DFT results

Sb_Se point defect in suspended monolayer 2H-WSe₂ was studied in HSE06 (remark: the spin is unsure; such sites, shapes and spins missed their lab check), where its total spin magnetization for charge state +1 equals 2 μ_B.